lonsdaleite Si, (11-20) face, H-terminated 9.5 Å slab; PW91; ionization potential (IP) 4.9 eV
Ti3CN2 (Immm, orthorhombic), (001) face, d_slab = 9.1 Å; DFT-PBE; vacuum work function 3.0 eV
Ge2SSe (P21/m, monoclinic), two-dimensional structure, 1L nanosheet; SCAN (remark: doubtful: it includes the strain energy of another functional's geometry); formation energy per atom -0.2 eV atom⁻¹
tetragonal rutile SnO2; PBE+D3(BJ); theoretical widest band gap in the vicinity of the Fermi level 0.677 eV; theoretical gap between the highest occupied and lowest unoccupied levels 0.677 eV; vs experimental value: band gap = 3.5 eV (n-type electrode)
Cd3WN4 (Pmn21); DFT (LDA); theoretical band gap 1.2 eV
Mg4I3Br5, S atom occupying an I lattice site (S_I) (site 2 of 3) in a sheet, S doping level: 16.7%; DFT (LDA); ionization potential (IP) 6.6 eV
TaMoS2Se2 (P3m1), Bi substituting for Se (next to 3 Mo), 1 in 8; PBE+D3(BJ); substitution energy 2.0 eV
ZrTiSi4 (F222, orthorhombic), (110) face, d_slab = 6.4 Å; DFT-PBE; surface energy σ 2.0 J m-2